{"compound": "cyclo-C(CC)CHCHCHCH/RuAl(110) (Al/Ru termination)", "method": "rev-vdW-DF2", "shortest bond from adsorbate C to surface Ru [Å]": 1.91, "shortest bond from adsorbate C to surface Al [Å]": 2.21, "longest C-C bond length within the adsorbate [Å]": 1.51}